DFT results

compound	space group	theory	result
tetragonal Ca4Zn	I4/mmm, #139	r²SCAN	ρλ product along the least favorable axis 17.0 ×10⁻¹⁶ Ω m²
Sr2CdZrS5	Cmc21	r²SCAN	convex hull distance ΔE_hull 39 meV per atom; cohesive energy (E_coh) 4.64 eV/atom; density 4.13 g/cc